DFT results

When the ($\mathrm{Zr_{Al}}$–$\mathrm{F_{O}}$) defect complex in alpha-Al$_{2}$O$_{3}$ (R$\bar{3}$c, rhombohedral) (in its lowest form at each charge) is calculated with HSE06 (remark: the spin is unsure; a charge isn't stable at this strain; not checked against measurements), the change in defect formation energy at +2% biaxial strain in the (001) plane for charge state 0 is -597 meV.

When $\mathrm{Fe_{Zn}}$ in zinc-blende ZnSe (in its lowest form at each charge) is calculated with HSE06 (remark: a doubtful electronic state; it may have changed its form; not checked against measurements), the change in defect formation energy at +2% biaxial strain in the (001) plane for charge state 0 is -22 meV.